DFT results

4H-SiC [P63mc], N on C's site next to interstitial N, on the quasi-cubic site of C, net spin 0 μB at charge +2 and 1 μB at charge +1; HISS + one-dimensional multiphonon theory with HSE06 coupling (remark: the pair isn't bound at some charges; such values missed their lab check badly, and real capture can be far faster); direct multiphonon capture cross-section at 300 K (hole capture at charge +1) 6.1e-18 cm²